Calculated properties

PBE0-D3(BJ) on r2SCAN+rVV10 geometries gives the reaction Si-N + H2S → Si-SH + H-N of one molecule with one Si-N bond in non-crystalline Si3N4 (avg. over 3 typical bond sites) (remark: barely checked against measurements; a learned potential made the glass; probably about 0.2 eV too low, to judge by coupled cluster on molecules; many such bonds gave no path; at some sites the attacked bond doesn't fully break; at some sites the search may have missed a lower form; at some sites a higher saddle may lie on the way; at some sites it includes the molecule's move from another atom, where it may react more easily) a ΔE‡ relative to the molecule's lowest minimum beside the bond of 0.89 eV.

ωB97M-V//r2SCAN+rVV10 with a CCSD(T) cluster correction predicts that the etch step (*Si)2SiCl2 + HCl(g) → (*Si)SiCl3 + *SiH (HCl breaking the Si-Si back bond; once the site has reacted with 1 HCl) on (2×1)-reconstructed Si(100) carrying one Cl on every dimer atom (cell area 1.18 nm²) (remark: r2SCAN+rVV10 missed its lab check on barriers; includes the strain of a crowded layer) has an activation energy from the adsorbed state of 1.97 eV, an ETS relative to the separated reactants of 1.79 eV, a backward reaction barrier of 2.48 eV and an effective barrier, defined as the largest rise from any state to a later state of 1.97 eV.

HSE06-D3(BJ)//r2SCAN+rVV10 gives the ligand transfer F* + Hhfac → hfac* + HF, which hands hfac to a top Si atom (originally bonded to 3 O and 1 F) on alpha-cristobalite SiO2 (101) surface bearing 4.9 F per square nanometre (cell area 1.63 nm²) (remark: r2SCAN+rVV10 missed its lab check on barriers) an activation energy from the adsorbed state of 1.37 eV, an ETS relative to the separated reactants of 0.94 eV, a reverse reaction barrier with the products still adsorbed of 0.14 eV and an overall barrier including desorption (largest rise from any state to a later one) of 1.37 eV.

optB88-vdW//r2SCAN+rVV10 predicts that the reaction GeH4 → GeH3* + H* on Si0.5Ge0.5(100)-(2×1), with one Cl on each dimer atom (1.22 nm² cell) (remark: r2SCAN+rVV10 missed its lab check on barriers; one random arrangement of the alloy) has an activation barrier from the adsorbed state of 1.66 eV and an apparent activation energy relative to the separated reactants of 1.46 eV.